According to HSE06@PBE, the (10-10) wurtzite gallium mononitride surface (d<sub>slab</sub> = 11.0 Å) has an ionization energy of 6.53 eV. In experiments on GaN (P63mc), the ionisation energy is 7.5 eV (p-type; sum of electron affinity and band gap).

At the MACE-MPA-0 (machine-learned potential) level, the (101) surface of ThCr2Si2-type BaRh2As2 in I4/mmm (3.8 Å film) shows a surface energy of 0.81 J/m2.

According to PBE+D3(BJ), a 2D form of ordered YCI<sub>0.5</sub>Br<sub>0.5</sub> in Cm (1-layer) has a formation energy of -1.13 eV/atom.

At the PET-OMAD-S (machine-learned potential) level, the (11-20) surface of InAl2As3 in P3m1 (8.3 Å film) shows a surface energy of 0.65 J/m2.

According to WC, LaO<sub>8</sub>Ta<sub>2</sub>Y in P2 (remark: doubtful: it includes the strain energy of another functional's geometry) has a formation energy of -3.29 eV/atom.

According to HSE06 hybrid DFT, Zn2Ni2TiSiO8 in Imm2 (remark: doubtful: it includes the strain energy of another functional's geometry) has an energy of mixing from Ni4TiSiO8 and Zn4TiSiO8 in the F-43m structure of 0.427 meV/atom.

According to DFT (PBEsol), Mo-site Fe in C<sub>4</sub>HfMoSi<sub>2</sub> in P3m1 (sublattice concentration 1/4) (remark: doubtful: it includes the strain energy of another functional's geometry) has a substitution energy of -0.01 eV.

At the MACE-MPA-0 (machine-learned potential) level, Ge-site In in a sheet of germanium(IV) selenide (sublattice concentration 1/12) shows a substitution energy of -0.50 eV.